* Sr₃Bi₈CdO₂₄ [P3̄1m, No. 162]: r2SCAN+rVV10 density ρ 7.33 g/cc, signed distance to the hull of all other phases (positive above) 42 meV atom⁻¹, cohesion energy 4.08 eV atom⁻¹
* Co3VN4 [P-43m]: DFT (r2SCAN) density ρ 5.70 g/cc, signed distance to the hull of all other phases (positive above) 91 meV atom⁻¹, cohesion energy 5.00 eV atom⁻¹, density of states at the Fermi level 0.15 per eV per atom
* Sr₁₀V₆O₂₅ [P6̄, No. 174]: r2SCAN+rVV10 density ρ 4.08 g/cc, signed distance to the hull of all other phases (positive above) 26 meV atom⁻¹, cohesion energy 6.06 eV atom⁻¹
* LiNbO3-type magnesium metatitanate [R3c, No. 161]: DFT (r2SCAN) density ρ 3.92 g/cc, signed distance to the hull of all other phases (positive above) 21 meV atom⁻¹, cohesion energy 6.20 eV atom⁻¹; vs experiment: MgTiO3 (hexagonal, R-3): density 3.85 g/cm³ (298 K)
* ZrCoGa₂ [I4mm, No. 107]: DFT (r2SCAN) density ρ 7.94 g/cc, signed distance to the hull of all other phases (positive above) -11 meV atom⁻¹, cohesion energy 4.54 eV atom⁻¹, density of states at the Fermi level 0.47 per eV per atom
* Nb₃CuC₂S₂ [P3m1, No. 156]: DFT (r2SCAN) density ρ 6.63 g/cc, signed distance to the hull of all other phases (positive above) 51 meV atom⁻¹, cohesion energy 6.32 eV atom⁻¹, density of states at the Fermi level 0.29 per eV per atom
* Li₂MnSnO₄ [P4₁22, No. 91]: r2SCAN+U density ρ 5.02 g/cc, signed distance to the hull of all other phases (positive above) 28 meV atom⁻¹
* CuP [Pbca, No. 61]: DFT (r2SCAN) density ρ 5.47 g/cc, signed distance to the hull of all other phases (positive above) 67 meV atom⁻¹, cohesion energy 3.72 eV atom⁻¹, density of states at the Fermi level 0.19 per eV per atom
* SrCaU₂O₈ [C2/m, No. 12]: DFT (r2SCAN) density ρ 7.65 g/cc, signed distance to the hull of all other phases (positive above) 4 meV atom⁻¹, cohesion energy 6.59 eV atom⁻¹
* Te2S [C2]: r2SCAN+rVV10 density ρ 5.31 g/cc, signed distance to the hull of all other phases (positive above) 19 meV atom⁻¹, cohesion energy 2.68 eV atom⁻¹
* CsAg₂VSe₃S [C2, No. 5]: DFT (r2SCAN) density ρ 4.83 g/cc, signed distance to the hull of all other phases (positive above) 44 meV atom⁻¹, cohesion energy 3.43 eV atom⁻¹
* SrTa₄O₁₁ [P6₃22, No. 182]: DFT (r2SCAN) density ρ 7.81 g/cc, signed distance to the hull of all other phases (positive above) -15 meV atom⁻¹, cohesion energy 7.28 eV atom⁻¹
* Cs2BaSiO4 [P21/c]: DFT (r2SCAN) density ρ 5.02 g/cc, signed distance to the hull of all other phases (positive above) -1 meV atom⁻¹, cohesion energy 5.06 eV atom⁻¹
* Ba₃₁LaTi₇BN₃₂ [P1, No. 1]: r2SCANh density ρ 5.68 g/cc, signed distance to the hull of all other phases (positive above) 87 meV atom⁻¹
* Cu₃In [Pm3̄m, No. 221]: DFT (r2SCAN) density ρ 9.17 g/cc, signed distance to the hull of all other phases (positive above) 51 meV atom⁻¹, cohesion energy 3.50 eV atom⁻¹, density of states at the Fermi level 0.28 per eV per atom
* HgCo₃Si₄O₁₁Cl₂ [Cm, No. 8]: r2SCAN+U+rVV10 density ρ 4.46 g/cc, signed distance to the hull of all other phases (positive above) 75 meV atom⁻¹
* Cs2Sc4O7 [P21/c]: r2SCAN+rVV10 density ρ 4.66 g/cc, signed distance to the hull of all other phases (positive above) 10 meV atom⁻¹, cohesion energy 6.29 eV atom⁻¹
* KPt6Si4 [P6/mmm]: DFT (r2SCAN) density ρ 10.88 g/cc, signed distance to the hull of all other phases (positive above) 212 meV atom⁻¹, cohesion energy 5.40 eV atom⁻¹, density of states at the Fermi level 0.25 per eV per atom
* Ce₄Tc₇Ge₆ [Im3̄m, No. 229]: DFT (r2SCAN) density ρ 9.24 g/cc, cohesion energy 5.35 eV atom⁻¹, density of states at the Fermi level 0.85 per eV per atom
* BaW4Al2B4 [I-42m]: DFT (r2SCAN) density ρ 8.55 g/cc, cohesion energy 6.22 eV atom⁻¹, density of states at the Fermi level 0.474 per eV per atom
* UNi2P2 [I4/mmm]: DFT (r2SCAN) density ρ 9.66 g/cc, signed distance to the hull of all other phases (positive above) 60 meV atom⁻¹, cohesion energy 5.20 eV atom⁻¹, density of states at the Fermi level 0.48 per eV per atom
* CaCuVO₄F [C2/c, No. 15]: DFT (r2SCAN) density ρ 3.95 g/cc, signed distance to the hull of all other phases (positive above) 45 meV atom⁻¹, cohesion energy 5.39 eV atom⁻¹
* CsAg2I3 [P21]: r2SCAN+rVV10 density ρ 5.54 g/cc, signed distance to the hull of all other phases (positive above) 23 meV atom⁻¹, cohesion energy 2.68 eV atom⁻¹
* thallium(I) hexafluoroantimonate [R3̄, No. 148]: r2SCAN+rVV10 density ρ 5.95 g/cc, signed distance to the hull of all other phases (positive above) -167 meV atom⁻¹, cohesion energy 3.81 eV atom⁻¹
* Sr₃Ni₂O₆ [R3̄c, No. 167]: DFT (r2SCAN) density ρ 5.67 g/cc, signed distance to the hull of all other phases (positive above) 1 meV atom⁻¹, cohesion energy 5.09 eV atom⁻¹
* Ni₁₆VSi₇O₃₂ [P4̄3m, No. 215]: r2SCAN+U density ρ 5.34 g/cc
* Zr₄TiN [C2/m, No. 12]: DFT (r2SCAN) density ρ 6.18 g/cc, signed distance to the hull of all other phases (positive above) 47 meV atom⁻¹, cohesion energy 6.03 eV atom⁻¹, density of states at the Fermi level 0.52 per eV per atom
* Nd₁₅Al₁₆O₄₈ [R32, No. 155]: DFT (r2SCAN) density ρ 6.59 g/cc, signed distance to the hull of all other phases (positive above) 49 meV atom⁻¹, density of states at the Fermi level 0.17 per eV per atom
* skutterudite BaRu₄Sb₁₂: DFT (r2SCAN) density ρ 8.06 g/cc, signed distance to the hull of all other phases (positive above) -25 meV atom⁻¹, cohesion energy 3.79 eV atom⁻¹, density of states at the Fermi level 0.38 per eV per atom
* Nb₄O₅ [P4₂/nmc, No. 137]: DFT (r2SCAN) density ρ 7.02 g/cc, signed distance to the hull of all other phases (positive above) 14 meV atom⁻¹, cohesion energy 6.85 eV atom⁻¹
* BaPd3O4 [Pm-3n]: DFT (r2SCAN) density ρ 8.11 g/cc, signed distance to the hull of all other phases (positive above) 46 meV atom⁻¹, cohesion energy 4.37 eV atom⁻¹
* Sc₆Hf₃C₆Sb₂ [P3̄1m, No. 162]: DFT (r2SCAN) density ρ 6.57 g/cc, signed distance to the hull of all other phases (positive above) 30 meV atom⁻¹, cohesion energy 6.43 eV atom⁻¹, density of states at the Fermi level 0.22 per eV per atom